DFT results

1. trigonal Al2Zn3Cu4 [P-3m1], (10-10) surface plane, d_slab = 10.8 Å: r²SCAN+rVV10 WF 4.6 eV
2. orthorhombic Ni2PdB [Cmcm], (010) surface plane, d_slab = 8.3 Å: LDA WF 5.2 eV
3. tetragonal Cu4Ag3 [I4/mmm], (100) surface plane, d_slab = 7.1 Å: HSE WF 4.1 eV
4. trigonal InAu3Sc2 [P-3m1], (10-10) surface plane, d_slab = 12.3 Å: GGA-PBEsol WF 4.1 eV
5. hexagonal Cu2AuY3Mg3 [P-62m], (10-10) surface plane, d_slab = 12.8 Å: r²SCAN WF 3.1 eV
6. CaZn [R-3m], (11-20) surface, 8.7 Å film: r²SCAN WF 3.2 eV
7. hexagonal In3Ti4 [P6_3/m], (10-11) surface plane, d_slab = 7.8 Å: HSE WF 3.9 eV
8. TiWTa2C4, (100) surface slab, ~9 Å thick, outermost Ti replaced by Hf: MS-B86bl WF 3.2 eV
9. tetragonal MoTi4 [I4/m], (100) surface plane, d_slab = 10.7 Å: HSE WF 3.8 eV
10. tetragonal Ni4YbAs2 [P4_2/mnm], (001) surface plane, d_slab = 9.2 Å: r²SCAN+rVV10 WF 4.3 eV
11. tetragonal PdZrHfMg [P4mm], (110) surface plane, d_slab = 13.8 Å: r²SCAN WF 3.9 eV
12. AuZn4Ga [P4/mmm], (110) surface, 7.3 Å film: GGA-PBEsol WF 4.5 eV
13. NbRh2Al, (110) film, about 8 Å thick, with Cd for the outermost Al: GGA-PBEsol WF 4.6 eV
14. niobium disulfide (NbS2), vanadium-for-niobium substitution in a sheet, 1 out of 12: GGA-PBEsol WF 5.4 eV
15. Ca2PdAu, (110) film, about 10 Å thick, with Ba for the outermost Ca: optB88-vdW WF 2.2 eV
16. Heusler SnNiRh2, (110) surface plane, d_slab = 8.6 Å: HSE12 (remark: doubtful) WF 4.5 eV
17. tetragonal NiCaCN [P4/nmm], (100) surface plane, d_slab = 8.6 Å: r²SCAN+rVV10 WF 2.9 eV
18. tetragonal ordered Hf0.2Zr0.8C [I4/mmm], (110) surface plane, d_slab = 7.0 Å: r²SCAN+SOC WF 3.7 eV
19. CoFe2Mn3, (010) surface slab, about 8 Å thick, orientation given in the ordered crystal's axes, with platinum in place of the outermost manganese: HSE (remark: doubtful) WF 4.7 eV
20. hexagonal Al3Ga2PtSc3 [P-62m], (10-10) surface plane, d_slab = 5.8 Å: r²SCAN WF 3.7 eV
21. trigonal Sn2CuAu [P-3m1], (10-10) surface plane, d_slab = 3.7 Å: HSEsol WF 4.5 eV
22. monoclinic V3Ti2Si4 [P2_1/c], (010) surface plane, d_slab = 12.8 Å: r²SCAN WF 3.8 eV
23. ZnNiY2, (110) surface slab, ~10 Å thick, outermost Y replaced by Cu: vdW-DF-cx WF 3.6 eV
24. tetragonal Hf3Ge2 [P4/mbm], (101) surface plane, d_slab = 4.9 Å: GGA-PBEsol WF 4.2 eV